Computed values

Calculations on Mn2Ga2AlIn intermetallic [Amm2] with DFT-r2SCAN yield an electronic density of states near the Fermi level (within about 0.4 eV) of 0.496 states/eV per atom, a degree of spin polarisation around EF of -22.63 % and a maximum local spin moment of 2.744 μB.
Calculations on Sc2Pd3Ag intermetallic [P4mm] with DFT-HSE06 (remark: doubtful: it includes the strain energy of another functional's geometry) yield a ΔEf of -0.84 eV atom⁻¹.
With TASK, we obtain for Cd3Hg2ZnSe6 (cadmium mercury zinc selenide) [P3m1] (in the unit cell of Cd3Hg2ZnS6) a calculated electronic band gap of 1.17 eV.
With MACE-MPA-0 (machine-learned potential), we obtain for TaPt2 intermetallic [Fd-3m] a lowest optical phonon frequency at Γ (imaginary shown as negative) of -69.22 1/cm.